According to HSE06-D3(BJ)//r²SCAN+rVV10 with a ωB97M-V cluster correction, the reaction O-SiH2(NEt2)* + H2O2 → O-SiH2(OOH)* + HNEt2 (co-reactant's ligand exchange; following O-H* + SiH2(NEt2)2 → O-SiH2(NEt2)* + HNEt2; the grafted Si is bonded to one O of the surface) on α-cristobalite SiO2(101) surface with 4.9 single silanol groups/nm² (1.63 nm² cell) (remark: r2SCAN+rVV10 missed its lab check on barriers; other bonds change too) has an activation barrier (from the adsorbed state) of 0.48 eV, a transition-state energy (relative to the separated reactants) of -0.15 eV, a reverse barrier (from the adsorbed products) of 0.88 eV and an overall barrier (largest rise from any state to a later one, desorption included) of 0.75 eV.
At the HSE06-D3(BJ)//r²SCAN+rVV10 level, the etch step (*Ge)2(*GeBr)GeBr + H2O(g) + H2O(g) → (*Ge)2(*GeBr)Ge(OH) + HBr(g) + H2O(g) (H2O replacing Br, with a second H2O as the proton's relay) on Br-Ge(100) surface (2×1, 1 Br on each dimer atom) (1.28 nm² cell) (remark: r2SCAN+rVV10 missed its lab check on barriers; the saddle may be that of another motion) shows an activation barrier (from the adsorbed state) of 1.15 eV, a transition-state energy (relative to the separated reactants) of 0.30 eV, a reverse barrier (from the adsorbed products) of 0.17 eV and an overall barrier (largest rise from any state to a later one, desorption included) of 1.74 eV.
According to HSE06-D3(BJ)//r²SCAN+rVV10 with a ωB97M-V cluster correction, the etch step (*Si)2SiI2 + I(g) → (*Si)SiI3 + *Si• (I• breaking the Si-Si back bond; once the site has reacted with 1 HI) on Si(100)-(2×1) slab fully H-capped at the dimers, one H per dimer atom (1.18 nm² cell) (remark: r2SCAN+rVV10 missed its lab check on barriers; a barrierless path may exist; a structure isn't fully relaxed; its electronic state is in doubt; semilocal DFT tends to lower or remove radicals' barriers) has an activation barrier (from the adsorbed state) of 0.34 eV and a reverse barrier of 0.47 eV.